DFT results

With PBE, we obtain for Li1 Nb1 Os1 Si1 [F-43m] a volume of 14.0 Å³/atom.

Calculations on K3AgAu2Sb2 [C2/m] with r2SCAN yield a formation energy of -0.52 eV/atom.

Calculations on B1 F4 Rb1 [P-43m] with PBE yield a density of 2.54 g/cm³, an energy above competing phases of 44 meV/atom and a cohesive energy of 4.93 eV/atom.

Calculations on Mn2CrBrCl5 [Pmn21] with r²SCAN+U+rVV10 yield a largest atomic moment of 4.44 μB, a magnetisation of 0.00 T and a lead of parallel spins over the best other order of -26 meV per magnetic atom.